DFT results

NiCu2Al3 (P-3m1)
functional: DFT-PBEsol
remark: without LO-TO splitting
ω_max(Γ): 335 cm^-1

InGaS3 (R3c)
functional: DFT-PBE
remark: without LO-TO splitting
ω_max(Γ): 335 cm^-1

RuCoSi2 (P21)
functional: SevenNet-0 (machine-learned potential)
remark: without LO-TO splitting
ω_max(Γ): 355 cm^-1

TiNiSi2 (Pmmn)
functional: DFT-PBEsol
remark: without LO-TO splitting
ω_max(Γ): 441 cm^-1

BaFeCoAs2 (I-4m2)
functional: MACE-MPA-0 (machine-learned potential)
remark: without LO-TO splitting
ω_max(Γ): 266 cm^-1

Sc2InAlN4 (R-3m)
functional: PET-OMat-S (machine-learned potential)
remark: without LO-TO splitting
ω_max(Γ): 652 cm^-1

ZrTiSi2 (Pmn21)
functional: PET-MAD-S 1.6 (machine-learned potential)
remark: without LO-TO splitting
ω_max(Γ): 419 cm^-1

In2BrI (Amm2)
functional: DFT (LDA)
remark: without LO-TO splitting
ω_max(Γ): 103 cm^-1

FeNiTlS2 (I-4m2)
functional: SevenNet-0 (machine-learned potential)
remark: not the ground state; without LO-TO splitting
ω_max(Γ): 301 cm^-1

RhCuAl4 (I422)
functional: PET-MAD-S 1.6 (machine-learned potential)
remark: without LO-TO splitting
ω_max(Γ): 355 cm^-1

In2Ga3P5 (Cm)
functional: DFT-PBE
remark: without LO-TO splitting
ω_max(Γ): 355 cm^-1

Ag2In3 (P-3m1)
functional: PET-OMat-S (machine-learned potential)
remark: without LO-TO splitting
ω_max(Γ): 145 cm^-1

CuZnAl4 (I422)
functional: PET-MAD-S 1.6 (machine-learned potential)
remark: without LO-TO splitting
ω_max(Γ): 330 cm^-1

Mg2SnSiN4 (I-4)
functional: PET-OMAD-S (machine-learned potential)
remark: without LO-TO splitting
ω_max(Γ): 757 cm^-1

CdZn2SeTe2 (P3m1)
functional: PET-MAD-S 1.6 (machine-learned potential)
remark: without LO-TO splitting
ω_max(Γ): 213 cm^-1

Ti2NbN3 (C2/m)
functional: SevenNet-0 (machine-learned potential)
remark: without LO-TO splitting
ω_max(Γ): 553 cm^-1

AgCuCl2 (P3m1)
functional: SevenNet-0 (machine-learned potential)
remark: without LO-TO splitting
ω_max(Γ): 253 cm^-1

PbTiCl6 (R3)
functional: PET-MAD-S 1.6+D3(BJ) (machine-learned potential)
remark: without LO-TO splitting
ω_max(Γ): 330 cm^-1

Pb4SnSe4Te (R3m)
functional: PET-OMat-S (machine-learned potential)
remark: without LO-TO splitting
ω_max(Γ): 150 cm^-1

ZrTiS2 (P4mm)
functional: PET-OMat-S (machine-learned potential)
remark: without LO-TO splitting
ω_max(Γ): 336 cm^-1

Ag2Cu3Cl4Br (R3m)
functional: DFT-PBE
remark: without LO-TO splitting
ω_max(Γ): 244 cm^-1

hexagonal graphite (C), 2D form, 2 layers thick
functional: rev-vdW-DF2
remark: without LO-TO splitting
ω_max(Γ): 1566 cm^-1

FeNi3ZnAl3 (P4mm)
functional: SevenNet-0 (machine-learned potential)
remark: without LO-TO splitting
ω_max(Γ): 332 cm^-1

InGaAlP3 (P3m1)
functional: PET-MAD-S 1.6 (machine-learned potential)
remark: without LO-TO splitting
ω_max(Γ): 433 cm^-1

TiVGe2Si2 (F222)
functional: PET-MAD-S 1.6 (machine-learned potential)
remark: without LO-TO splitting
ω_max(Γ): 370 cm^-1

ZnSiN2 (R3m)
functional: DFT-PBE
remark: without LO-TO splitting
ω_max(Γ): 985 cm^-1

ScVSi4 (F222)
functional: MACE-MPA-0 (machine-learned potential)
remark: without LO-TO splitting
ω_max(Γ): 409 cm^-1

ScZnInO4 (R3m)
functional: MACE-MPA-0 (machine-learned potential)
remark: without LO-TO splitting
ω_max(Γ): 561 cm^-1

Nb4V2C3 (C2/m)
functional: MACE-MPA-0 (machine-learned potential)
remark: without LO-TO splitting
ω_max(Γ): 609 cm^-1

Li2NbBiO6 (R-3)
functional: MACE-MPA-0 (machine-learned potential)
remark: without LO-TO splitting
ω_max(Γ): 711 cm^-1

As2SSe2 (Cm)
functional: MACE-MPA-0+D3(BJ) (machine-learned potential)
remark: without LO-TO splitting
ω_max(Γ): 312 cm^-1

V2CO (R-3m)
functional: DFT (LDA)
remark: without LO-TO splitting
ω_max(Γ): 796 cm^-1